Simulation summary

| Formula | System | Method | Ge-N distance at the transition state (a bond that the reaction forms) [Å] | Ge-H distance at the transition state (a bond that the reaction forms) [Å] | Scissile N–H bond length in the transition structure [Å] | TS bond distance of the Ge–Ge bond cleaved in the reaction [Å] | Lower limit of the transition-state imaginary vibrational frequency [cm^-1] |
|---|---|---|---|---|---|---|---|
| Ge(111), with one H on each top Ge atom | etch step (*Ge)3GeH + NH3(g) → (*Ge)2GeH(NH2) + *GeH (NH3 breaking the Ge-Ge back bond), 1.25 nm² cell | r²SCAN+rVV10 | 1.90 | 1.64 | 1.48 | 3.54 | 669 |